Mo2 Ti3 Zn1, film, in (101) orientation,, film thickness ~9 Å, {310}-oriented with respect to the parent cubic axes; r2SCAN; density of states within about 0.2 eV of the Fermi energy 1.041 states/eV per atom
orthorhombic Al2 Au1 Pd1 in Pmn2₁; BEEF-vdW; density of states within about 0.4 eV of the Fermi energy 0.261 states/eV per atom
WSnS4 in P-3m1, neutral S-on-W antisite, 48-atom cell, from the pure elements; r2SCAN+rVV10; energy of formation 5.7 eV
InGa4Al3P8 in P-42m, Ge substituting for P (next to 1 Al, 2 Ga and 1 In), 1 in 16; r2SCAN; lattice constant a 5.505 Å; lattice parameter c 11.18 Å; avg. dopant–NN distance (4 neighbors) 2.477 Å; ΔV/V (per-atom volumes) 0.797 %
K2PtCl6-type potassium hexachlorotitanate (111), 5.6 Å slab; PBEsol; E_vac − E_CBM 4.6 eV
cadmium tin phosphide chalcopyrite, W-on-Sn substitution, substituted fraction x = 1/8; MACE-MPA-0 (machine-learned potential); substitution energy E_sub 1.3 eV
rhombohedral Cu2 Ni3 Ru2 (112̄0) in R3̄m, 3.9 Å slab; r2SCAN; electron work function 4.3 eV
monoclinic Ca2 Pd6 Sb1 in C2/m, Li-on-Pd substitution (10-fold site), substituted fraction x = 1/24; HISS; density of states within about 0.4 eV of the Fermi energy 0.355 states/eV per atom
cubic chromium nitride, Pt-on-Cr substitution, substituted fraction x = 1/16; r2SCAN+rVV10 (remark: not the ground state); substitution energy E_sub 4.1 eV
tetragonal Au2 Cu1 Sc3 (101) in P4/mmm, 12.6 Å slab; MACE-MPA-0 (machine-learned potential); γ_surf 1.3 J m-2
monoclinic Ga2 Ni5 Pt2 (100) in C2/m, 10.5 Å slab; WC; electron work function 4.2 eV
monoclinic I1 Mg1 Sb1 Se2 (100) in C2/m, 6.6 Å slab; PBEsol; γ_surf 0.3 J m-2